Simulation summary

zinc-blende InP [F-43m, cubic], phosphorus-on-indium antisite paired with beryllium replacing indium (PIn–BeIn), minimum-energy configuration at every charge state by hybrid DFT (HSE06) => transition level above the valence band top at a hydrostatic volume change of -1.5% (+1/0) 1.155 eV, transition level above the valence band top at a hydrostatic volume change of +1.5% (+1/0) 1.124 eV, transition level above the valence band top at -2% biaxial strain in the (001) plane in the most favourable orientation (+1/0) 1.084 eV, transition level above the valence band top at +2% biaxial strain in the (001) plane in the most favourable orientation (+1/0) 0.978 eV, transition level above the valence band top at -1% strain under uniaxial stress along [110] in the most favourable orientation (+1/0) 1.067 eV, transition level above the valence band top at +1% strain under uniaxial stress along [110] in the most favourable orientation (+1/0) 1.067 eV
ferroelectric SrBi2Ta2O9, aluminum replacing strontium (AlSr) by hybrid DFT (HSE06) (remark: a further charge may be stable; this method missed its lab check) => highest stable charge 1 e, lowest stable charge 0.00 e